{"formula": "VTi3Si3Ge", "sg": "Pm", "xc": "PBEsol", "mean distance from the V site to its 7 nearest neighbours [Å]": 2.582}